Computed values

| Formula | Space group | Case | Method | IP [eV] |
|---|---|---|---|---|
| Pd2Ga2O7 | C2/m | (20-1) surface | r2SCAN | 6.2 |
| Al2Mg2O5 (0001) | #164 | - | r2SCAN | 5.2 |
| Ba4O12Sb2ScSn (0001) | #166 | - | PBEsol | 5.0 |
| AlFe2LiO8Rh2 (100) | #96 | - | r2SCAN+U | 5.1 |
| LaOS (100) | #64 | - | r2SCAN | 5.5 |
| Ga2In2Te9Tl2 (110) | #81 | - | r2SCAN | 5.0 |
| calcite-type BO3Sc (10-14) | - | - | r2SCAN+rVV10 | 7.1 |
| NiO6V2 (110) | #15 | - | r2SCAN+U | 8.6 |
| K2Na2ZnAs2 | R-3m | (10-11) surface | r2SCAN+rVV10 | 2.4 |
| Ba2BrSb (100) | #227 | - | r2SCAN+rVV10 | 3.4 |
| MgNiO2 (110) | #123 | - | r2SCAN+U | 5.1 |
| CaWO4 | C2/m | (110) surface | r2SCAN | 6.9 |